Calculated properties

We ran GGA-PBEsol on ordered Ta₀.₇₅Nb₀.₂₅C in P6̄m2, #187 (remark: doubtful) and found that its density of states within about 0.4 eV of the Fermi energy is 0.394 states/eV per atom. We ran GGA-PBEsol on the (010) surface plane of NbW₃ in Cmmm, #65 (6.7 Å film) and found that its workfunction is 4.88 eV. When the (010) surface plane of PdNiGeSi in P2₁/m, #11 (3.4 Å film) is calculated with GGA-PBE, the workfunction is 4.62 eV. We ran HSEsol on Se-site Bi (Bi_Se) (site 1 of 2) in epsilon-indium monoselenide in P6̄m2, #187 (6.25% Bi) (remark: doubtful) and found that its total magnetic moment per cell is 0.500 μB and its maximum local spin moment is 0.222 μB. When the (100) surface of ZrO2 in P42/nmc (5.4 Å film) is calculated with GGA-PBE, the avg. NN distance r_NN is 2.057 Å, the distance between the top and bottom atomic planes of the slab is 3.991 Å and the closest atom–atom distance is 2.017 Å. We ran GGA-PBEsol on C substituting for B (next to 2 B) in CoNiB2 in Amm2 (8.33% C) (remark: doubtful: the average over energy may be far from the value at the Fermi level itself, and can even change the other way) and found that its density of states within about 0.4 eV of the Fermi energy is 0.464 states/eV per atom. When the (110) surface plane of ordered In₀.₅Al₀.₅N in I4̄2d, #122 (10.0 Å film) is calculated with DFT-LDA, the ionization energy is 5.65 eV. When the (100) surface of In2AlN3 in Cmc21 (10.3 Å film) is calculated with HSE06@PBE, the electron affinity χ is 4.21 eV. We ran PBE+D3 on Al-site Ga (Ga_Al) (4-fold site) in Al₂CS in P3m1, #156 (1 in 18) (remark: doubtful: it includes the strain energy of another functional's geometry) and found that its substitution energy is 0.86 eV. We ran DFT-LDA on the (001) surface plane of manganese disulfide (MnS₂) in Fd3̄m, #227 (9.3 Å film) and found that its workfunction is 5.43 eV. We ran GGA-PBEsol on the (112̄0) surface plane of BeTiCTe in R3m, #160 (6.7 Å film) (remark: doubtful: the cells may differ in a second way, such as a distortion that only some of them made, so their differences needn't come from the stated change) and found that its avg. NN distance r_NN is 2.021 Å, its distance between the top and bottom atomic planes of the slab is 7.914 Å and its closest atom–atom distance is 1.782 Å. When W₃Au₅ in Im3̄m, #229 is calculated with r²SCAN, the computed band gap is 0.00 eV. When Lu4S5O in C2 is calculated with GGA-PBEsol, the K_0 is 86 GPa. When the (010) surface plane of LaY₃O₆ in Cm, #8 (5.5 Å film) is calculated with GGA-PBE (remark: doubtful: it includes the strain energy of another functional's geometry), the γ_surf is 1.32 J/m^2. When a neutral Si antisite on the W site (Si_W) in ordered W₀.₅Mo₀.₅Si₂ in C2/m, #12 (36-atom cell, from the pure elements) is calculated with GGA-PBE (remark: doubtful: it includes the strain energy of another functional's geometry), the formation energy is 4.90 eV. When the (112̄0) surface plane of ordered Si₀.₅Ge₀.₅ in P3m1, #156 (7.9 Å film, hydrogen-capped) is calculated with DFT-LDA, the ionization energy is 4.70 eV. We ran PBE0@PBE on the (101̄1) surface plane of akimotoite (magnesium metasilicate) in R3̄, #148 (8.0 Å film) and found that its computed lowest direct band-gap energy E_dir is 5.589 eV. Experiment gives bulk MgSiO3 (enstatite, Pbca) a band gap of 8.8 eV (300 K, normal-incidence specular reflectance). We ran PW91 on the (010) surface plane of ordered W₀.₅Mo₀.₅Ge₀.₅Si₁.₅ in Amm2, #38 (6.9 Å film) and found that its workfunction is 4.34 eV. We ran GGA-PBEsol on the (110) surface plane of vanadium (V) in Im3̄m, #229 (16.7 Å film) and found that its avg. NN distance r_NN is 2.508 Å, its distance between the top and bottom atomic planes of the slab is 14.39 Å and its closest atom–atom distance is 2.464 Å. We ran SevenNet-0 (machine-learned potential) on TaMoCo₂ in Pmmm, #47 and found that its average volume per atom is 13.5 Å^3/atom. When the (001) surface plane of HfSnSe₄ in I4₁/a, #88 (13.7 Å film) is calculated with GGA-PBEsol, the workfunction is 5.73 eV. We ran DFT-LDA on a neutral N vacancy (next to 3 Al and 3 Ga) in GaAl2N3 in P-3m1 (24-atom cell, from the pure elements) and found that its formation energy is 4.52 eV. When PtNi2Cu2Al5 in P3m1 is calculated with DFT-LDA, the unit-cell edge length a is 3.973 Å, the c is 10.05 Å, the ρ_calc is 6.946 g/cm^3, the avg. NN distance r_NN is 2.406 Å and the closest atom–atom distance is 2.333 Å. We ran GGA-PBEsol on the (112̄0) surface plane of CuZnS₂ in P3m1, #156 (3.7 Å film) and found that its workfunction is 5.83 eV.